DD-r²SCANH with spin-orbit coupling run on K2NiF4-type F4MgRb2 finished: calculated band gap = 12.2 eV
DFT-r2SCAN run on Na2PbF4 (Fd-3m) finished: density = 4.83 g/cm³, cohesive energy = 3.92 eV/atom
DFT-HSE06 run on cubic NbTe4Tl3 (No. 217) finished: formation energy = -0.4 eV/atom
DFT-r2SCAN run on monoclinic niobium diphosphide (No. 12) finished: net magnetic moment = 0.0 μB/atom
DFT-r2SCAN run on Li2NbAs2 (P-3m1) (remark: the magnetic order is undecided) finished: largest atomic moment = 0.48 μB, magnetisation = 0.08 T, size of the spin polarisation at Fermi level = 0.0 %, lead of parallel spins over the best other order = -0.1 meV per magnetic atom
rev-vdW-DF2 run on cubic Br6Rb2Se (No. 225) finished: volume = 32 Å³/atom
DFT-r2SCAN run on hexagonal TeZr2 (No. 194) finished: calculated band gap = 0.0 eV
DFT-r2SCAN run on CrV2O6 (P42/mnm) finished: volume = 10 Å³/atom
DFT-r2SCAN run on ScRhF6 (R-3) finished: density = 4.12 g/cm³, energy above competing phases = 22 meV/atom, cohesive energy = 4.85 eV/atom
DFT-PBE run on cubic Ba3Bi4Hg3 (No. 220) finished: volume = 35 Å³/atom
r²SCAN+rVV10 run on tetragonal H6LuTh2 (No. 139) finished: formation energy = -0.6 eV/atom
DFT-r2SCAN run on orthorhombic boron oxyfluoride (No. 38) finished: net magnetic moment = 0.0 μB/atom
DFT-r2SCAN run on ZnCr2Se4 (Fd-3m) finished: volume = 21 Å³/atom
r²SCAN+rVV10 run on triclinic cesium cadmium triiodide (No. 2) finished: density = 5.01 g/cm³, cohesive energy = 2.44 eV/atom
DD-r²SCANH with spin-orbit coupling run on LiAuF4 (C2/c) finished: calculated band gap = 7.0 eV
DFT-r2SCAN run on WOF4 (Pca21) finished: net magnetic moment = 0.0 μB/atom